{"formula": "Sn2MnO6", "sg": "P4_2/mnm", "xc": "r²SCAN", "theoretical Kane energy at the minimum direct band gap [eV]": 0.00}
{"formula": "Ti2P2O12S", "sg": "Pc", "xc": "r2SCAN+rVV10", "volume per atom [A^3/atom]": 12.4}
{"formula": "Sm6Ge3Se14", "sg": "P3", "xc": "r2SCAN+rVV10", "compression modulus [GPa]": 63}
{"formula": "AlZnAsSe", "sg": "R3m", "xc": "r²SCAN", "r2SCAN-BTE κl ∥ a at 300 K [W/m·K]": 19.31, "component of the lattice thermal conductivity tensor along b at 300 K (DFT-r2SCAN, BTE) [W/m·K]": 19.31, "c-axis lattice thermal conductivity at 300 K from the Boltzmann transport equation with r2SCAN [W/m·K]": 15.99, "phonon MFP at 50% of cumulative κL at 300 K from the Boltzmann transport equation with r2SCAN [nm]": 96.7, "isotopically pure average lattice thermal conductivity at 300 K (r2SCAN, BTE) [W/m·K]": 19.03, "relative weight of four-phonon processes in the scattering of heat-conducting phonons at 300 K (r2SCAN Boltzmann transport) [%]": 11.3}
{"formula": "MnAuSn", "sg": "F-43m", "xc": "r²SCAN", "mass per unit volume [g cm⁻³]": 9.62, "formation energy with respect to competing phases [meV atom⁻¹]": -26, "cohesive energy per atom [eV/atom]": 3.54, "total DOS at the Fermi energy [per eV per atom]": 0.28}
{"formula": "Sn3Te2Se", "sg": "Pnma", "case": "gap: own, wavelength: 248, period: 100, width: 30, height: 150", "xc": "r2SCAN+rVV10, with independent particles", "n_film(248 nm)": 1.43, "film extinction coefficient at 248 nm": 2.61}
{"formula": "roaldite (Fe4N)", "case": "(310) face", "xc": "r²SCAN", "E_surf [J m-2]": 1.98}
{"formula": "Al4Ag3", "sg": "R-3m", "xc": "r2SCAN+D4", "net magnetization [Bohr magnetons per atom]": 0.00}